Calculated properties

diffusion of the pair of substitutional Ge and a vacancy on Si sites along the Σ19 (331)[1-10] symmetric tilt grain boundary in diamond-cubic Si, net charge 0 e | HSE06 (remark: not checked against measurements; not relaxed in its magnetic state) | energy of segregation of the defect from the Si bulk (negative when exothermic) -1.13 eV